Computed values

We ran PET-MAD-S 1.6+D3(BJ) (machine-learned potential) on K5H4F [Immm, No. 71] and found that its lowest optical phonon at the zone centre (negative if imaginary) is 81.41 cm⁻¹.